Computed values

DFT (r2SCAN) predicts that SiC (silicon carbide) (C2/m, #12) (-3.6% axial strain in the [100] direction) has a lowest q = 0 optical phonon frequency ν_opt (minus sign if imaginary) of 223.5 1/cm.
DFT (PBEsol) gives Ba₂SnGe (Amm2, #38) a lowest q = 0 optical phonon frequency ν_opt (minus sign if imaginary) of 64.91 1/cm.
DFT (LDA) gives Cu₃AsSe₄ (P-43m, #215) a lowest q = 0 optical phonon frequency ν_opt (minus sign if imaginary) of 60.28 1/cm.
PBEsol+D3 predicts that K₄AgCl₅ (R-3m, #166) has a lowest q = 0 optical phonon frequency ν_opt (minus sign if imaginary) of 44.31 1/cm.